Calculated properties

OBO on Ir(111) by rev-vdW-DF2 => shortest adsorbate-to-substrate O–Ir bond distance 2.16 Å, shortest adsorbate-to-substrate B–Ir bond distance 2.49 Å, d_O–B of the adsorbed species 1.29 Å